First-principles data

According to PBEsol on r²SCAN geometries, Os diffusion via vacancies in hexagonal NbN (P-6m2) (on the N sublattice, in a pair with one N vacancy) (remark: not checked against measurements; activation energies built on it missed their lab check) has a migration energy in the (001) plane of 3.18 eV, an upper limit on the migration energy for diffusion in all three dimensions of 4.41 eV and a highest saddle-point energy for solute jumps, relative to the most stable solute–vacancy pair of 2.19 eV. According to HSE06, Ag at an interstitial site in corundum (Al2O3) (net magnetization 0 μB (q = +1), 1 μB (q = 0)) (remark: the same atoms are lower as another defect; one charge is never the lowest (negative U); from an extrapolated curve; such barriers missed their lab check, and real ones can be far lower) has a classical activation energy for electron capture at charge +1, from the CC diagram of 0.05 eV and an electron capture barrier from Marcus theory (initial charge state +1) of 0.04 eV. At the r²SCAN on HSE06 geometries level, a N-on-O substitution adjacent to a N-on-O substitution in alpha-quartz GeO2 (P3_121) (charge -1, spin 1/2, about C1 symmetry, nucleus: Ge with 1 N at 1.75 Å and 3 O at 1.77 to 1.79 Å, 4.39 Å from the atom with the most spin) (remark: this charge is never the stable one) shows an e²qQ/h of ⁷³Ge of 55.5 MHz and an atomic spin population (Voronoi partitioning) of 0.011 electrons. According to r2SCAN, a Si-on-Hf substitution in ordered Hf0.5Zr0.5O2 (Pc) (net spin moment: 0 μB for charge 0, 1 μB for charge -1, metastable defect configuration for charge -1) (remark: it has rearranged away from the named sites; the host also self-traps holes; such values missed their lab check) has an emission FWHM at 0 K for hole capture in charge state -1 of 0.54 eV. At the LAK ΔSCF on r²SCAN geometries level, an O atom (of a hydroxyl; neighbours Zn at 1.99 Å (which has 4 O), Zn at 1.99 Å (3 O), Zn at 2.25 Å (4 O); H at 0.993 Å; 0.99 Å from the defect) at an O vacancy holding two H (charge +2; as one H on metal and a hydroxyl; the missing O was bonded to 4 Zn; nearest metals Zn at 1.9 Å, Zn at 1.9 Å, Zn at 2.1 Å, Zn at 3.2 Å and Zn at 3.4 Å) in a-In-Zn-O (cation ratio In:Zn = 1:3) (remark: a learned potential made the glass; without the cell's charged background, about 0.2 eV higher per unit of positive charge) shows an O 1s core-level binding energy shift relative to the O average in the defect-free film of 2.13 eV. At the LAK on r²SCAN geometries level, an O atom (bonded to 2 In and 1 Ga; 3.98 Å from the defect) at interstitial H (charge -1; as a hydroxyl; nearest metals Ga at 2.6 Å, Ga at 2.7 Å, In at 2.7 Å, In at 2.8 Å and In at 3.2 Å) in amorphous indium gallium zinc oxide with an atomic ratio of In:Ga:Zn = 3:1:1 (remark: such values missed their lab check; a learned potential made the glass; metals trap two of the electrons, and in HSE06 such forms are almost never as stable as charge +1) shows a NQCC C_Q for ¹⁷O of 5.50 MHz. At the transition-state theory on r²SCAN+rVV10 with PBEsol's prefactor level, an isolated Mn adatom on Ir(110) (remark: this method missed its lab check on barriers; the program warned about an electronic state; the slab's magnetism may be an artefact) shows a surface-diffusion hop rate per path, lowest-barrier direction, 25 °C of 120000 s⁻¹, a surface-diffusion hop rate per path, lowest-barrier direction, 100 °C of 3.7e+06 s⁻¹, a surface-diffusion hop rate per path, lowest-barrier direction, 250 °C of 1.8e+08 s⁻¹ and a surface-diffusion hop rate per path, lowest-barrier direction, 400 °C of 1.5e+09 s⁻¹. At the r²SCAN on HSE06 geometries level, an Ir-on-Ti substitution in tetragonal TiSrO3 (charge +2, spin 3/2, about C1 symmetry, nucleus: Ir with 6 O at 1.89 to 1.92 Å, part of the defect and with the most spin) (remark: some of the distortion may be the host's own) shows an atomic spin population (Voronoi partitioning) of 1.489 electrons. At the r²SCAN+rVV10 level, Pca2₁ ZrO2 with 6.25% Lu on cation sites, compensated by vacancies on 1.56% of O sites (in-plane cell vectors of the polar phase's (001) plane scaled by 0% biaxial strain, own orientation of lowest energy, one special quasi-random Zr30Lu2O63 cell) (remark: not checked against measurements) shows a ΔE relative to the polar Pca2_1 film of 0.0 meV per formula unit. According to rev-vdW-DF2, the ML SnS2/ML Al2Se3 vdW heterostructure (Al2Se3 in the polar α-In2Se3 phase) (1×1 SnS2 on the tetrahedral side of a 1×1 polar layer strained to match, P toward SnS2) (remark: not checked against measurements; rough, as the gap is nearly or fully closed) has a VB offset (positive when the SnS2 edge lies above the polar layer's) of -1.489 eV, an E_VBM(SnS2) − E_vac(below the polar layer) of -7.896 eV, an energy of the SnS2 conduction band minimum minus that of the polar layer of -1.588 eV and a vacuum-aligned CBM of SnS2 (vacuum reference below the polar layer) of -6.415 eV. At the RPBE level, the Σ9 (221)[1-10] symmetric tilt grain boundary in fcc Cu (loading along the GB normal at 0 K, no Poisson relaxation, 80-site bicrystal cell, narrowest dimension 5.1 Å, GB separation 12 Å, cutoff 450 eV, strain from clean bicrystal length L0, σ > 0 in tension) shows a normal stress under 0% tensile strain of -0.2 GPa, a normal stress under 3% tensile strain of 4.2 GPa, a normal stress under 6% tensile strain of 7.5 GPa, a normal stress under 9% tensile strain of 10.1 GPa, a normal stress under 12% tensile strain of 11.9 GPa and a normal stress under 12.75% tensile strain of 8.9 GPa. At the HSE06 level, a Cd-on-Y substitution in YAG (Al5Y3O12) (Ia-3d) (remark: not checked against measurements) shows a zero-phonon line energy E_ZPL for capture of an electron by the defect with charge 0 of 5.39 eV, a Franck–Condon relaxation energy on electron trapping by the 0 charge state of 0.86 eV, a mean phonon energy ħω for electron capture at q = 0 of 67 meV, a Huang–Rhys factor (lower bound) for electron capture in the 0 charge state of 12.9, a classical nonradiative multiphonon (NMP) barrier for electron capture in charge state 0 of 5.96 eV and a PL band maximum ħω_max for radiative capture of a CBM electron in charge state 0 of 4.53 eV. According to HISS, H_i in a-In-Hf-O (In:Hf = 5:1) (number of atoms: 155, sample index: 1) (remark: a learned potential made the glass; not checked against measurements) has an Ec − E(+1/-1) between the ground-state sites of the two charge states (q = -1: hydride only) of -0.71 eV and a (+1/-1) charge transition level below the conduction band minimum, between the most stable site of each charge state of -0.40 eV. At the optB88-vdW//rev-vdW-DF2 level, the dissociation of adsorbed HCOOH into adsorbed COOH and H on (CH3)3CN-precovered Mo(110) (2.9 (CH3)3CN per nm²) (in-plane cell area 1.75 nm²) (remark: the same calculation in rev-vdW-DF2 missed its lab check on clean surfaces' barriers; the clean surface's cell may differ in width) shows a difference in gas-referenced transition-state energy between the covered and clean surfaces (covered − clean) of 0.13 eV. According to r²SCAN+rVV10//rev-vdW-DF2, the decomposition (CH3)2NNH2* → N(CH3)2* + NH2* at 1.3 PhEt nm⁻² precoverage on Ru(0001) (1.59 nm² cell, PhEt: ethylbenzene) (remark: the same calculation in rev-vdW-DF2 missed its lab check on clean surfaces' barriers; the clean surface's cell may differ in width) has a difference in gas-referenced transition-state energy between the covered and clean surfaces (covered − clean) of 0.42 eV. According to HSE06, Li at an interstitial site adjacent to a lattice vacancy in diamond-cubic Ge (net magnetization 2 μB (q = -1), 1 μB (q = -2)) (remark: the spin is unsure; less sure for a partly filled level; depends on the cell's size) has a charge-state transition level (-1/-2) referenced to the VBM of 0.28 eV and a charge-state transition level (-1/-2) under the CBM of 0.52 eV. At the G0W0@ωB97X-D3(BJ)//ωB97X-D3(BJ) level, gaseous Mg(OH)2 (name: dihydroxomagnesium) (remark: not checked against measurements) shows a binding energy of occupied level 2 counted down from the HOMO, degenerate levels counted once of 15.9 eV, a binding energy of occupied level 3 counted down from the HOMO, degenerate levels counted once of 16.4 eV and a binding energy of occupied level 4 counted down from the HOMO, degenerate levels counted once of 29.4 eV. According to LAK on r²SCAN geometries, a Zn atom (bonded to 5 O; 2.41 Å from the defect) at interstitial H (charge -1; as a hydroxyl; nearest metals Zn at 2.3 Å, Zn at 2.4 Å, Ga at 2.7 Å, Zn at 2.9 Å and Ga at 3.0 Å) in amorphous In-Ga-Zn oxide (In:Ga:Zn = 2:1:3) (remark: such values missed their lab check; a learned potential made the glass; it may ionize in a larger cell; metals trap two of the electrons, and in HSE06 such forms are almost never as stable as charge +1) has a zinc-67 quadrupolar coupling C_Q of 24.5 MHz. At the r²SCAN+rVV10 level, the band of the symmetric N-C stretch of CH3 bonded to N (mixed with the N-N stretch of NH bonded to Hf and N; one mode per cell) at the reacting site after the step O-HfCl3* + Me2NNH2 → O-HfCl2(NHNMe2)* + HCl (earlier: HfCl4 binds at O-H and loses Cl as HCl) on α-cristobalite SiO2(101) with a single-silanol density of 4.9 nm⁻² (in-plane cell area of 1.6 nm²) (remark: such values missed their lab check in r2SCAN+rVV10; the product may have lower forms) shows a harmonic wavenumber of 828 cm⁻¹ and a harmonic frequency with H replaced by D of 761 cm⁻¹. According to PBE0-D3(BJ)/SMD//B3LYP-D4, the aqueous oxidation of the Si-Si bond of Si(OH)3-Si(OH)3 (a cluster model of silicon) by peracetic acid (3 more waters included explicitly, 1 mol dm⁻³ etchant, oxidation proceeds stepwise) (remark: this method missed its lab check) has a G(reactant complex) − G(separated reactants) at 25 °C of 5.2 kJ mol⁻¹, a ΔG‡(TS1) vs. separated reactants (Si–O formation, 25 °C) of 81.9 kJ mol⁻¹, a ΔG(INT) vs. separated reactants (adduct, 25 °C) of 62.4 kJ mol⁻¹, a G(TS2) − G(separated reactants) for Si–O bond making, Si–Si and O–O bond breaking and H transfer at 25 °C of 67.8 kJ mol⁻¹ and a Gibbs free energy change from the separated reactants to the product complex at 25 °C of -573.4 kJ mol⁻¹. At the ωB97M-V/SMD//B3LYP-D4 level, the third intermediate in the aqueous oxidation of the Ga-N bond of GaCl2(H2O)-NH2 (a cluster model of GaN) by Br2 (3 further explicit waters, etchant at 1 mol/L, multistep oxidation; at this point: with the bond whole and a new group other than water on the metal after the oxidant has split) shows a Wiberg bond index of the Ga–N bond to the leaving group of 0.48, a central Ga atomic charge (IAO) of 0.80 e, an IAO-derived partial atomic charge on the N being displaced of -0.70 e and a Wiberg bond order of the new Ga–Br bond of 0.91. At the r²SCAN on HSE06 geometries level, Ba on Hf's site next to S on O's site in monoclinic HfO2 (P21/c) (charge -1, spin 1/2, on the O site with 3 Hf at a mean 2.08 Å, about C1 symmetry, nucleus: O with 3 Hf at 2.10 to 2.15 Å, 2.54 Å from the atom with the most spin) (remark: this charge is never the stable one) shows a nuclear quadrupole coupling constant of ¹⁷O of 1.51 MHz and an atomic spin population (Voronoi partitioning) of 0.052 electrons. According to HSE06, a near-interfacial In DB backed by one O and two P in the HfO2/InP(001) heterostructure (In-terminated substrate) (in the InP layer, 1.0 Å from its lower cation-terminated (001) boundary with HfO2 (interface 2)) (remark: one site in one model; one charge is only metastable; the carrier is trapped on other atoms nearby; a charge may be bound only by the small cell; this method failed its lab check on Si and SiC) has a trap energy ET − EV for the +1/0 transition, with respect to the InP valence band of 1.88 eV, a depth of the (+1/0) level below the InP conduction band minimum of -0.56 eV, a +1/0 trap level above the valence band edge of amorphous HfO2 of 3.42 eV, an EC − Et (+1/0, a-HfO2) of 2.14 eV, a trap energy ET − EV for the 0/-1 transition, with respect to the InP valence band of 1.71 eV and a depth of the (0/-1) level below the InP conduction band minimum of -0.39 eV. According to r²SCAN-D4/SMD//B3LYP-D4, the aqueous cleavage of the Zn-O bond of Zn(OH)(H2O)2-OZn(OH)(H2O)2 (a cluster model of an oxide of In, Ga, Zn or Sn, such as IGZO or ITO) by H2SO4 (3 further explicit waters, etchant at 1 mol/L, its parts already together, a path on which the metal first binds the new group) (remark: this method missed its lab check; includes the metal's uptake of water; the metal may hold too few waters; forms with a further bridge, which can be much lower, were left out) has a ΔG‡(TS2) with respect to the separated reactants for Zn–O bond scission at 25 °C of -92.9 kJ mol⁻¹. According to PBEsol, Nb randomly substituted for W in cubic W (Im-3m) (12.0 defects per 100 lattice sites) has a typical dNN(Nb–Nb) of 2.96 Å, a typical nearest-neighbor distance from Nb to W of 2.73 Å and a typical dNN(W–W) of 2.71 Å. According to r²SCAN-D4/SMD//B3LYP-D4, Si–Ge bond cleavage in SiF3-Ge(GeH3)3 (a cluster model of SiGe) by OH⁻ in aqueous solution (3 additional explicit water molecules, 1 M etchant, associative mechanism) (remark: this method missed its lab check) has a ΔG(I4) relative to reactants at infinite separation, bond broken, new group on the center, 25 °C of -59.5 kJ mol⁻¹ and a Gibbs free energy change from the separated reactants to the product complex at 25 °C of -143.7 kJ mol⁻¹. At the rev-vdW-DF2//r²SCAN+rVV10 level, the etch reaction LiF(s) + 2 NMe3(g) → LiF(NMe3)2(g) of LiF bulk phase (Fm-3m) (remark: only r2SCAN+rVV10 has a lab check's verdict) shows an overall energy of reaction per atom etched of 1.19 eV. At the PBEsol on r²SCAN+rVV10 geometries level, P replacing N at the 180° (10-10) DW in wurtzite-phase AlN (zigzag inversion domain boundary (IDB*), charge state q = 0, one defect per 185 Å² of wall, planar wall motion) (remark: not checked against measurements) shows an easier-direction activation barrier for a domain-wall step across the defect of 5.453 eV, an energy barrier for the domain wall to step through the defect in the harder direction of 5.548 eV, a maximum cumulative energy rise as the domain wall passes the defect, easier direction of 5.630 eV, an overall DW propagation barrier across the defect site (harder direction) of 5.648 eV and an intrinsic domain-wall motion barrier (no defect) for the same wall area of 5.594 eV. At the r²SCAN-D4//ωB97X-D3(BJ) (ωB97X-V for some structures) level, the product complex of the gas-phase reaction MoO2(acac)2 + Si(NH2)3 → MoO(acac)2 + Si(O)(NH2)3 (doublet; second reactant: a molecular model of a K centre, which is a threefold Si with an unpaired electron; surface modeled: silicon nitride; acac: acetylacetonate) (remark: not checked against measurements) shows an enthalpy change from the free reactants at 298 K of -320.1 kJ mol⁻¹. At the PBEsol ΔSCF on r²SCAN+rVV10 geometries level, an N atom (in C7H12HfNO; bonded to 2 C and Hf; accepting an H bond from O) of the adsorbed product of the step O-Hf(C5H5)(NMe2)2* + H2O → O-Hf(C5H5)(NMe2)(OH)* + HNMe2 (earlier: HfCp(NMe2)3 binds at O-H and loses NMe2 as HNMe2) on am-Ta2O5 with a surface OH concentration of 4.7 per nm² (adsorbed at a surface density of 0.79 × 10¹⁴ per cm²) (remark: its lab check passed, but had no case like this; one small patch, and a learned potential made the glass; the surface is metastable, as it has a lower form; the product may have lower forms) shows a binding energy Eb of the nitrogen 1s level with respect to the vacuum level of the surface without adsorbates (calibrated to one measured line) of 402.97 eV. According to HSE06, an interface-adjacent O vacancy for o-Hf0.5Zr0.5O2(100) on a-Al2O3 (3-coordinated site (all Al) in amorphous Al2O3, 4.2 Å away from interface 1) (remark: one site in one model; a metastable level; this method missed its lab check) has a position of the +1/0 level above the valence-band top of orthorhombic Hf0.5Zr0.5O2 of 3.60 eV, a (+1/0) transition level below the conduction band minimum of orthorhombic Hf0.5Zr0.5O2 of 1.96 eV, a +1/0 trap level above the valence band edge of amorphous Al2O3 of 3.12 eV and an EC − Et (+1/0, a-Al2O3) of 2.32 eV. At the r²SCAN+rVV10 level, a bilayer of MoSiGeN4 (N-Si-N-Mo-N-Ge-N from the bottom) on WSi2N4 sliding from AbBcBbA BaAcAaB to AbBcBbA CbBaBbC stacking (registry given bottom first, anions in caps, strained to a shared lattice constant a) (remark: not checked against measurements) shows an interlayer binding energy (in AbBcBbA BaAcAaB stacking) of 29.87 meV/Å², a sliding barrier (out of AbBcBbA BaAcAaB stacking) of 45.02 meV per unit cell, a sliding barrier per area (out of AbBcBbA BaAcAaB stacking) of 6.108 meV/Å², a sliding barrier (out of AbBcBbA CbBaBbC stacking) of 0.60 meV per unit cell and a peak interlayer shear stress (out of AbBcBbA BaAcAaB stacking) of 1276 MPa.